| crystal | system | method | remark | thermochemical onset at 0 K [eV] |
|---|---|---|---|---|
| process LaCl2I(g) + e⁻ → LaCl2(g) + I⁺(g) + 2e⁻ | - | r2SCAN-D4//ωB97X-D3(BJ) | not checked against measurements; includes a large, rough spin-orbit shift | 14.20 |
| gas-phase dissociative ionization e⁻ + Al(nPr)Cl2 → Al(nPr)Cl + Cl⁺ + 2 e⁻ | - | r2SCAN-D4//ωB97X-D3(BJ) | not checked against measurements | 18.04 |
| process TaH2F(g) + e⁻ → TaH2(g) + F⁺(g) + 2e⁻ | - | r2SCAN-D4//ωB97X-D3(BJ) | not checked against measurements; a ground state's spin is unsure | 24.41 |
| gas-phase dissociative ionization e⁻ + GeCl4(NHMe2) → GeCl3(NHMe2)⁺ + Cl + 2 e⁻ | - | B2GP-PLYP-D3(BJ)//ωB97X-D3(BJ) | not checked against measurements | 9.28 |
| electron-induced fragmentation of gas-phase IO into I⁺, a neutral oxygen atom and 2 outgoing electrons | - | r2SCAN-D4//ωB97X-D3(BJ) | not checked against measurements | 12.87 |
| gas-phase dissociative ionization e⁻ + Rh(EtCp) → Rh + EtCp⁺ + 2 e⁻ | - | r2SCAN-D4//ωB97X-D3(BJ) | not checked against measurements; a ground state's spin is unsure; an atom's spin-orbit lowering may be too small | 10.81 |
| process CHClBrI(g) + e⁻ → CHBrI(g) + Cl⁺(g) + 2e⁻ | - | B2GP-PLYP-D3(BJ)//ωB97X-D3(BJ) | this method's mean absolute error is over its lab check's limit | 15.98 |
| gas-phase dissociative ionization e⁻ + SiMe3(dmae) → SiMe3 + dmae⁺ (rearranged) + 2 e⁻ | dmae: 2-dimethylaminoethoxo | r2SCAN-D4//ωB97X-D3(BJ) | not checked against measurements | 9.73 |
| electron-impact ion-pair formation from gas-phase AlCl3(OH2) giving AlCl2(OH2)⁺ and Cl⁻ | - | ωB97M-V//ωB97X-D3(BJ) | not checked against measurements | 7.93 |
| gas-phase dissociative ionization e⁻ + HfCpH3 → HfCpH2⁺ + H + 2 e⁻ | - | ωB97M-V//ωB97X-D3(BJ) | not checked against measurements | 9.70 |
| BaCl⁺ formation from gas-phase BaCl2 (e⁻ + BaCl2 → BaCl⁺ + Cl + 2e⁻) | - | PBE0-D3(BJ)//ωB97X-D3(BJ) | not checked against measurements | 9.90 |
| gas-phase dissociative ionization e⁻ + TiCpCl → TiCl + Cp⁺ + 2 e⁻ | - | r2SCAN-D4//ωB97X-D3(BJ) | not checked against measurements | 12.64 |
| gas-phase dissociative ionization e⁻ + BH2(OMe) → BH2 + OCH3⁺ (rearranged) + 2 e⁻ | - | CCSD(T)//ωB97X-D3(BJ) | not checked against measurements | 13.17 |
| process SiH3(SH)(g) + e⁻ → SiH2(SH)(g) + H⁺(g) + 2e⁻ | - | r2SCAN-D4//ωB97X-D3(BJ) | not checked against measurements | 17.21 |
| the gas-phase ion-pair formation e⁻ + In(NH2) → In⁺ + NH2⁻ + e⁻ | - | ωB97M-V//ωB97X-D3(BJ) | not checked against measurements | 8.13 |
| process SiOBr(g) + e⁻ → SiBr(g) + O⁺(g) + 2e⁻ | - | CCSD(T)//ωB97X-D3(BJ) | not checked against measurements | 19.07 |